tetragonal Sn3Ge (P-4m2, #115) (ε_biax = -2.4% in the (001) plane) was studied in GGA-PBE, where its volume equals 32.5 Å3/atom.
rhombohedral ScY2AlO6 (R3, #146) was studied in r²SCAN, where its formation energy equals -3.60 eV per atom.